Compound  Case  Functional  Remark  Initial-state oxygen 1s core-electron binding energy minus its mean value in the film without defects [eV]  O 1s BE shift (initial state only, same atom, defective minus pristine) [eV]
melt-quenched amorphous InGaZnO4 (quench rate 270 K/ps)  O atom (bonded to 2 Ga and 1 Zn; to 1 In, 2 Ga and 1 Zn without the defect; 2.79 Å from the defect) at interstitial H (charge -1; as a hydroxyl; nearest metals Zn at 2.4 Å, Ga at 2.4 Å, Ga at 2.8 Å, Ga at 3.4 Å and Ga at 3.6 Å)  DFT (r2SCAN)  not checked against measurements; a learned potential made the glass; metals trap two of the electrons, and in HSE06 such forms are almost never as stable as charge +1; includes a lasting rearrangement of the glass; without the cell's charged background, about 0.2 eV higher per unit of positive charge; with the core hole its sign may differ  -0.03  -0.44